DFT results

We ran LDA on Al<sub>2</sub>GaN<sub>3</sub> (P3m1) (remark: doubtful) and found that its mean electron mass is 0.38 m_e.
When NbNaS<sub>2</sub> (P6<sub>3</sub>/mmc) (-1.5% biaxial strain in the (10-10) plane) is calculated with GGA-PBEsol (remark: doubtful), the mean electron mass is 0.58 m_e.
We ran LDA on SnZrSr<sub>2</sub>O<sub>6</sub> (P4/m) (+1% biaxial strain in the (110) plane) and found that its mean electron mass is 0.44 m_e.
When Sc<sub>2</sub>CdTe<sub>4</sub> (I-4) (-3% uniaxial strain along [001]) is calculated with GGA-PBE, the mean electron mass is 0.54 m_e.
When cuprite Cu<sub>2</sub>O (+2.4% biaxial strain in the (001) plane) is calculated with LDA, the mean electron mass is 0.95 m_e. When unstrained Cu2O (Pn-3m) is measured, the electron mass is 1 m_e.
When NbTaO<sub>5</sub> (Pm) (-2.25% uniaxial strain along [100], other dimensions held) is calculated with GLLB-SC (remark: doubtful), the mean electron mass is 0.70 m_e.
When ordered W<sub>0.25</sub>Mo<sub>0.75</sub>S<sub>2</sub> (Imm2) is calculated with optB88-vdW (remark: doubtful), the mean electron mass is 0.68 m_e.
When Sn<sub>2</sub>GeSi<sub>3</sub>N<sub>8</sub> (Pm) (+0.5% biaxial strain in the (001) plane) is calculated with GGA-PBEsol, the mean electron mass is 0.33 m_e.
When ordered Ge<sub>0.4</sub>Si<sub>0.6</sub> (Cm) is calculated with GGA-PBE, the mean electron mass is 0.23 m_e.
When ordered Hf<sub>0.25</sub>Ti<sub>0.75</sub>O<sub>2</sub> (Immm) is calculated with GGA-PBE (remark: doubtful), the mean electron mass is 1.06 m_e.
When ScB5N6 (P-62m) is calculated with r²SCAN+D3(BJ) (remark: doubtful), the mean electron mass is 0.66 m_e.
When 2H-WTe<sub>2</sub> (-0.75% biaxial strain in the (0001) plane) is calculated with rev-vdW-DF2, the mean electron mass is 0.40 m_e.
When SnSi3S8 (C2) (+3.6% shear strain between [010] and [001]) is calculated with PW91, the mean electron mass is 0.62 m_e.
We ran GGA-PBEsol on HfZrGe2O8 (Cm) and found that its mean electron mass is 0.56 m_e.
We ran GGA-PBEsol on a freestanding sheet of Re₂Se₃S (under an in-plane biaxial strain of +1.5%) (remark: doubtful) and found that its mean electron mass is 1.04 m_e.
When GaInYN<sub>3</sub> (C2/m) (at 6 GPa) is calculated with GGA-PBEsol, the mean electron mass is 0.13 m_e.
We ran GLLB-SC on a sheet of Bi2Te2S (+1% biaxial strain in its plane) and found that its mean electron mass is 0.11 m_e.
When an isolated sheet of ordered W<sub>0.5</sub>Mo<sub>0.5</sub>Se<sub>2</sub> is calculated with PBE+SOC (remark: doubtful), the mean electron mass is 0.59 m_e.
We ran vdW-DF2 on rhombohedral perovskite AlBiO<sub>3</sub> (+1.2% uniaxial strain along [0001]) and found that its mean electron mass is 0.42 m_e.
When TeMoO<sub>6</sub> (P4mm) is calculated with GGA-PBEsol, the mean electron mass is 0.34 m_e.
We ran LDA on Sr3W2O9 (R-3c) and found that its mean electron mass is 3.11 m_e.
When natroxalate (CNaO₂) (under uniaxial strain of +1% in the [010] direction) is calculated with LDA, the mean electron mass is 2.66 m_e.
We ran GGA-PBE on ordered Ge<sub>1.5</sub>Si<sub>1.5</sub>N<sub>4</sub> (Pm) (-3% biaxial strain in the (001) plane) and found that its mean electron mass is 0.39 m_e.
We ran LDA on MgCdZn2O4 (P3m1) (-1.5% biaxial strain in the (0001) plane, other dimensions held) and found that its mean electron mass is 0.12 m_e.